Calculated properties

the (100) AuK$_{5}$Cl$_{4}$ surface (space group C2/m, No. 12) (thickness t = 12.9 Å) was studied in HSE12s+SOC, where its electron affinity equals 0.94 eV.
Within PBEsol, ZnBe$_{3}$TeS$_{3}$ (space group R3m, No. 160) is found to have a hole mass (harmonic mean over directions) of 0.405 m_e, a shear modulus (Hill average) of 47.52 GPa, a Young's modulus (Hill average) of 118.9 GPa, a highest zone-centre vibration of the computed cell of 606.2 cm⁻¹, an energy of mixing from Be3ZnTe4 and Be3ZnS4 in the P-43m structure of 73.59 meV/atom and a Poisson's ratio (Hill average) of 0.252.
SiGe (space group P21) was studied in r²SCAN (remark: doubtful: it includes the strain energy of another functional's geometry), where its formation energy equals 0.21 eV/atom.
TaPtSi (space group P21/m) was studied in PBEsol, where its volume equals 15.2 Å³/atom.
A neutral As interstitial in InGa3P2As2 (space group R3m) (48-atom cell, from the pure elements) was studied in MACE-MPA-0+D3(BJ) (machine-learned potential), where its formation energy equals 2.25 eV.
The (001) surface of YP5 (space group P21/m) (10.3 Å film) was studied in r²SCAN, where its work function equals 3.96 eV.
Within HSE06, TiCuAl4 (space group I4/mmm) is found to have a density of states within about 0.4 eV of the Fermi level of 0.582 states/eV per atom.
A $\mathrm{Bi_{Nb}}$ center (site 2 of 2) in Nb$_{3}$Ca$_{2}$O$_{8}$ (space group C2/m, No. 12) (1 out of 6) was studied in MACE-MPA-0 (machine-learned potential), where its substitution energy equals 3.28 eV.
Within r2SCAN+SOC, the (010) surface of SrZn2Al5 (space group Immm) (14.6 Å film) is found to have a density of states within about 0.2 eV of the Fermi level of 0.352 states/eV per atom.
Within r²SCAN, AuMn$_{4}$C$_{2}$As (space group P$\bar{6}$m2, No. 187) is found to have a density of states within about 0.4 eV of the Fermi level of 0.430 states/eV per atom, a spin polarisation near the Fermi level of -14.93 % and a largest spin moment on one atom of 2.739 μB.
Within r²SCAN, a $\mathrm{La_{Ba}}$ center in cubic MoBaO$_{3}$ (1 out of 8) (remark: doubtful) is found to have a substitution energy of -0.19 eV.
Within r2SCAN+SOC, a $\mathrm{Se_{As}}$ center (site 3 of 7) in GaIn$_{6}$As$_{7}$ (space group Cm, No. 8) (1 out of 21) (remark: doubtful) is found to have a substitution energy of -0.15 eV.
A $\mathrm{Ge_{Sn}}$ center (site 2 of 2) in Sn$_{3}$CdSe$_{4}$ (space group P4/mmm, No. 123) (1 out of 12) was studied in HSE06 (remark: doubtful: the cells may differ in a second way, such as a distortion that only some of them made, so their differences needn't come from the stated change), where its density of states within about 0.4 eV of the Fermi level equals 0.025 states/eV per atom.
Within PBEsol, a $\mathrm{Sn_{Bi}}$ center in BiAuOS (space group Cmme, No. 67) (1 out of 8) is found to have a substitution energy of 0.19 eV.
A $\mathrm{Pb_{Pd}}$ center in B2 CuPd (1 out of 16) was studied in HSE06, where its substitution energy equals -0.22 eV.
the (110) MoZrN surface (space group P4/nmm, No. 129) (thickness t = 9.0 Å) was studied in HSE06, where its calculated band gap equals 0.00 eV.
Fe substituting for Mo in Mo3Al2C (space group P4132) (1 in 12) was studied in r²SCAN, where its density of states within about 0.4 eV of the Fermi level equals 0.574 states/eV per atom, its spin polarisation near the Fermi level equals -3.41 %, its net spin moment of the cell equals 3.304 μB and its largest spin moment on one atom equals 2.690 μB.
the (100) Sc$_{5}$Sb$_{4}$S surface (space group I4/mmm, No. 139) (thickness t = 6.0 Å) was studied in HSE06 (remark: doubtful: it includes the strain energy of another functional's geometry), where its surface energy equals 1.13 J/m2.
The (111) surface of Hf3Si (space group Pm-3m) (7.3 Å film) was studied in r²SCAN, where its work function equals 4.08 eV.
Within r²SCAN, the (110) Ga$_{2}$CuAsSe$_{2}$ surface (space group Cmc2$_{1}$, No. 36) (thickness t = 11.9 Å) is found to have an ionization energy of 4.85 eV.
the (11$\bar{2}$0) Al$_{3}$GaN$_{3}$As surface (space group P3m1, No. 156) (thickness t = 8.2 Å) was studied in PBEsol, where its ionization energy equals 4.13 eV.
A neutral Ga vacancy (next to 4 As) in InGa3PAs3 (space group Pmm2) (32-atom cell) was studied in HSE06, where its calculated widest gap near the Fermi level equals 0.839 eV and its calculated gap between filled and empty levels equals 0.000 eV.
Within AM05, Ga$_{3}$PdPt$_{4}$Sr$_{2}$ (space group P$\bar{4}$m2, No. 115) is found to have a density of states within about 0.4 eV of the Fermi level of 0.445 states/eV per atom.
Na substituting for Fe in FeSi2 (space group P4/mmm) (25% Na) was studied in r²SCAN, where its lattice constant a equals 2.860 Å, its lattice constant c equals 5.078 Å, its mean distance from the doped site to its 8 nearest neighbours equals 2.566 Å and its change in volume per atom equals 13.21 %.